DFT results

We ran r²SCAN on BaLu$_{2}$O$_{4}$ (Cmcm, No. 63) and found that its modulus of elasticity in shear is 66 GPa and its Young's modulus E is 170 GPa.
We ran r2SCAN+rVV10 on CuHg$_{2}$GaS$_{4}$ (I$\bar{4}$, No. 82) and found that its modulus of elasticity in shear is 23 GPa and its Young's modulus E is 62 GPa.
We ran r2SCAN+rVV10 on Ba$_{3}$Cd$_{2}$Bi$_{2}$Sb$_{2}$ (C2/m, No. 12) and found that its modulus of elasticity in shear is 20 GPa and its Young's modulus E is 50 GPa.
We ran r2SCAN+U on Li2Mn3(BO3)3 (P1) and found that its modulus of elasticity in shear is 31 GPa and its Young's modulus E is 83 GPa.
When Sb$_{2}$Te$_{2}$S (R$\bar{3}$m, No. 166) is calculated with r2SCAN+rVV10, the modulus of elasticity in shear is 20 GPa and the Young's modulus E is 49 GPa.
We ran r2SCAN+U on NaMgVO$_{4}$ (Pnma, No. 62) and found that its modulus of elasticity in shear is 43 GPa and its Young's modulus E is 112 GPa.
When Bi$_{4}$TeSe$_{2}$ (R$\bar{3}$m, No. 166) is calculated with r2SCAN+D4, the modulus of elasticity in shear is 19 GPa and the Young's modulus E is 49 GPa.
We ran r²SCAN on Y2GaN3 (C2/c) and found that its modulus of elasticity in shear is 78 GPa and its Young's modulus E is 197 GPa.
When aluminium sulphide (Al$_{2}$S$_{3}$) (R$\bar{3}$c, No. 167) is calculated with r2SCAN+rVV10, the modulus of elasticity in shear is 60 GPa and the Young's modulus E is 153 GPa.
When Sc$_{3}$TeI$_{7}$ (P3m1, No. 156) is calculated with r2SCAN+rVV10, the modulus of elasticity in shear is 12 GPa and the Young's modulus E is 28 GPa.
We ran r2SCAN+rVV10 on Zr$_{6}$MnBi$_{2}$ (P$\bar{6}$2m, No. 189) and found that its modulus of elasticity in shear is 54 GPa and its Young's modulus E is 138 GPa.
When Ta$_{2}$Ni$_{3}$Si Laves phase is calculated with r²SCAN, the modulus of elasticity in shear is 131 GPa and the Young's modulus E is 333 GPa.